Calculated properties

| compound | space group | method | result |
|---|---|---|---|
| rubidium lanthanum neodymium selenide Rb4LaNd3Se8 | R-3m, no. 166 | r²SCAN+rVV10 | distance to the next valence band 0.00 eV |
| yttrium platinum sulfide Y4PtS2 | Cmcm, no. 63 | r2SCAN | states at the Fermi level per eV per atom of its element (Y 4d) 0.62; states at the Fermi level per eV per atom of its element (Pt 5d) 0.14; states at the Fermi level per eV per atom of its element (S 3p) 0.057 |